First-principles data

Formula, Case, Theory, Remark, "Adatom adsorption energy vs. free atom, sign chosen so that positive means bound [eV]"
single adatom of Pt on a one-layer-thick MoTe2 sheet, adsorbed without reacting with the surface, r2SCAN+rVV10, this method missed its lab check, 3.61
single antimony adatom on the (111) surface of TiN with a full monolayer of oxygen where the next nitrogen layer would be, adsorbed without reacting with the surface, r2SCAN+rVV10, this method missed its lab check; an idealized termination, 0.64
"a single Ni adatom on bare Ge(100), with buckled dimers (p(2×2))", including any reaction with the surface, rev-vdW-DF2, "the same calculation in r2SCAN+rVV10 missed its lab check; an atom lies within the surface; it reacts with the surface, and a lower structure may well be missing; the program warned about an electronic state", 4.86
single niobium adatom on a bare TaC(100) surface, adsorbed without reacting with the surface, PBEsol, the same calculation in r2SCAN+rVV10 missed its lab check; the program warned about an electronic state, 5.09
In adatom on single-layer 1T-SnS2, adsorbed without reacting with the surface, r2SCAN+rVV10, this method missed its lab check, 2.37
single adatom of Al on a one-layer-thick MoSe2 sheet, adsorbed without reacting with the surface, r2SCAN+rVV10, this method missed its lab check, 1.39
a single Ta adatom on bare C54-TiSi2(001), including any reaction with the surface, RPBE, "the same calculation in r2SCAN+rVV10 missed its lab check; may include a change of the surface itself; it reacts with the surface, and a lower structure may well be missing; the thin slab distorts; the surface is metastable, as it has a lower form", 8.06
single bismuth adatom on a bare MgO(100) surface, adsorbed without reacting with the surface, rev-vdW-DF2, the same calculation in r2SCAN+rVV10 missed its lab check, 0.53
single gold adatom on a bare RuO2(110) surface, adsorbed without reacting with the surface, RPBE, the same calculation in r2SCAN+rVV10 missed its lab check; the slab's magnetism may be an artefact, 1.15
a single Nb adatom on monolayer WS2, unreacted with the surface, PBEsol, the same calculation in r2SCAN+rVV10 missed its lab check; the intact adatom is only metastable; the program warned about an electronic state, 2.68
"a single Ag adatom on W(110), with half a layer of O in threefold hollows (2×1)", unreacted with the surface, r2SCAN+rVV10, this method missed its lab check, 2.51
individual Rh atom on the (111) surface of Al, reactive adsorption included, PBEsol, "the same calculation in r2SCAN+rVV10 missed its lab check; it reacts with the surface, and a lower structure may well be missing", 7.81
isolated Zn adatom on H-terminated Si(100)-(2×1) (one H per dimer atom), adsorbed without reacting with the surface, rev-vdW-DF2, the same calculation in r2SCAN+rVV10 missed its lab check, 0.16
individual In atom on the (111) surface of Rh, adsorbed without reacting with the surface, r2SCAN+rVV10, this method missed its lab check; the slab's magnetism may be an artefact, 3.73
single niobium adatom on a bare GaAs(110) surface, adsorbed without reacting with the surface, r2SCAN+rVV10, this method missed its lab check, 4.27